Calculated properties

With r2SCAN, we obtain for a $\mathrm{Hf_{Fe}}$ center in B2 iron monoaluminide (1/16 substitution) (remark: doubtful) a substitutional energy of -1.95 eV.
With PBEsol, we obtain for Al$_{2}$Co$_{2}$Ni$_{2}$CuAg (Cmmm) a density of electronic states g(E) within roughly 0.4 eV on either side of the Fermi level of 0.869 states/eV per atom, a spin polarization near the Fermi level of -46.55 %, a maximum spin magnetic moment on a single atom of 0.843 μ_B and a ΔE$_{mix}$ vs. Pmmm AlCoNiCu and Pmmm AlCoNiAg of 9.658 meV atom⁻¹.
Calculations on a $\mathrm{Sc_{Zr}}$ center (next to 2 N and 2 Ru) in Zr$_{4}$RuN$_{2}$ (Cmcm) (1/16 substitution) with PBEsol (remark: doubtful: it relaxed to a cell whose proportions differ from the given one's by over 8%) yield a density of electronic states g(E) within roughly 0.4 eV on either side of the Fermi level of 0.515 states/eV per atom.
Calculations on BeTlBr$_{3}$(001) surface (C2/m) (film thickness 16.3 Å) with GAM yield a theoretical electronic band gap of 3.62 eV.